{"formula": "WIn2O6", "sg": "P42/mnm", "case": "(001) surface plane, 4.8-Å-thick slab", "xc": "HSE06", "calculated electronic band gap [eV]": 2.32}
{"formula": "AlIn2NP2", "sg": "P3m1", "case": "(11-20) surface plane, 7.7-Å-thick slab", "xc": "PBEsol+D3(BJ)", "remark": "doubtful: it includes the strain energy of another functional's geometry", "specific surface energy [J/m2]": 1.02}
{"formula": "MnP-type nickel monosilicide", "sg": "Pnma", "case": "(001) surface plane, 5.6-Å-thick slab", "xc": "r2SCAN", "density of states within about 0.2 eV of the Fermi energy [states/eV per atom]": 0.607}
{"formula": "spinel trisilicon tetranitride", "case": "Bi at the Si position (6-fold site), 1-in-12 replacement", "xc": "r²SCAN+D4", "remark": "doubtful: it includes the strain energy of another functional's geometry", "substitution energy [eV]": 10.43}